First-principles data

| Crystal | Symmetry | Case | Theory | Remark | Result |
|---|---|---|---|---|---|
| ZnInVF6 | C2 | (001) surface, ending in half a plane of In over 3 F, from the bulk band edges | r2SCAN+U | - | ionization energy 5.77 eV |
| cubic Ni2O7Sc2 | Fd-3m, No. 227 | O monovacancy, at (0.34, 0.12, 0.12), Wyckoff 48f | r2SCAN with HSE06 band edges | - | unpaired electrons (charge +2) 0.00; unpaired electrons (charge +1) 1; unpaired electrons (charge 0) 2 |
| monoclinic indium niobate | - | O monovacancy, 4g position, fractional coordinates 0.24, 0.12, 0.6, growth environment where the defect forms most readily | r2SCAN with HSE06 band edges | further charges may be stable | formation energy with Fermi level at valence band top (charge +2) -4.54 eV; formation energy with Fermi level at valence band top (charge +1) -1.17 eV; formation energy with Fermi level at valence band top (charge 0) 2.00 eV; formation energy with Fermi level at valence band top (charge -1) 6.09 eV; formation energy with Fermi level at valence band top (charge -2) 10.76 eV |
| cubic Se4Tl3V | I-43m, No. 217 | Tl monovacancy | r2SCAN+rVV10 with HSE06 band edges | further charges may be stable | transition level above valence band (0/-1) 0.26 eV; transition level below conduction band (0/-1) 2.04 eV |